1. Ga4AlP2As3 (space group R3m), (11-20) surface, 3.9 Å film: PBE electron affinity χ 3.54 eV
2. GeMnP<sub>2</sub>Se<sub>6</sub> (space group C2), 2D slab, 2-layer-thick film: rev-vdW-DF2 electron affinity χ 4.61 eV
3. Sb2Se2Te (space group R3m), sheet, 3 layers: PBE+D3(BJ) (remark: doubtful) electron affinity χ 5.29 eV
4. Al<sub>3</sub>As<sub>2</sub>Sb (space group P3m1), (11-20) slab, 8.3-Å-thick slab: r2SCAN electron affinity χ 4.15 eV
5. strontianite (strontium carbonate), (001) slab, 12.6-Å-thick slab: LAK electron affinity χ 0.40 eV
6. cubic lanthanum oxyfluoride (space group F-43m), (110) slab, 10.2-Å-thick slab: SCAN electron affinity χ 0.67 eV
7. ordered MoS<sub>0.5</sub>Se<sub>1.5</sub> (space group Cm), 2D slab, 1 layer thick: HSE06@PBE (remark: doubtful) electron affinity χ 3.30 eV
8. BrKO<sub>3</sub> (space group R3m), (11-20) slab, 18.1-Å-thick slab: PBE electron affinity χ 2.26 eV
9. MgZnO2 (space group P3m1), (11-20) surface, 8.2 Å film: PBEsol electron affinity χ 3.62 eV
10. BaTaSbO6 (space group P312), (11-20) surface, 8.1 Å film: HSE06@PBE electron affinity χ 4.36 eV
11. ordered BiSbS<sub>1.5</sub>Te<sub>1.5</sub> (space group Cm), 2D slab, 2-layer-thick film: HSE06@PBE electron affinity χ 4.45 eV
12. α-Al2O3 (space group R-3c), (0001) surface, 4.3 Å film: HSE06@PBE electron affinity χ 1.84 eV [measured: Al2O3 (amorphous): electron affinity 3 eV]
13. AlGaO<sub>3</sub>, (100) thin film, thickness: approx. 12 Å, indexing: ordered cell, substitution: In for outermost Al: BLYP electron affinity χ 4.16 eV
14. Pb4C3Ge (space group P3m1), (11-20) surface, 9.8 Å film: PW91 electron affinity χ 4.16 eV
15. SiS<sub>2</sub> (silicon disulfide) (space group P2<sub>1</sub>/c), 2D slab, 2-layer-thick film: PBE+D3(BJ) electron affinity χ 3.25 eV
16. KF (space group Fm-3m), (110) surface, 9.4 Å film: HSE06@PBE electron affinity χ 0.77 eV